DFT results

formula	space group	theory	result
Cd2SO	Cm	DFT-PBEsol	bulk modulus 49 GPa
CGe2Si7	R3m	DFT (r2SCAN)	formation energy 0.24 eV per atom